First-principles data

EuGeF (space group R3̄m, #166), (0001) slab
functional: r2SCAN
surface energy σ: 0.48 J m-2

Os₂TiSi (space group Fm3̄m, #225), (110) slab
functional: r2SCAN
work function φ: 4.62 eV